Calculated properties

Calculations on FeIrZn [Imm2] with r2SCAN yield a total magnetic moment per atom of 1.24 μB/atom.
With r2SCAN, we obtain for CuF₂ [Cmmm] a total magnetic moment per atom of 0.00 μB/atom.
With r2SCAN, we obtain for ScVCo [Imma] a total magnetic moment per atom of 0.18 μB/atom.
Calculations on Ca₂CrRuO₆ [C2/m] with r2SCAN+U yield a total magnetic moment per atom of 0.00 μB/atom.